MgSnO2 in P21/m was studied in r2SCAN, where its calculated min. direct gap equals 2.656 eV.